orthorhombic ZrSnO₄ (Cmmm) by DFT (LDA) => atomic volume 12.1 Å^3/atom
trigonal NaLi₂LaP₂ (P-3m1) by hybrid DFT (HSE06) => computed band-gap energy 1.20 eV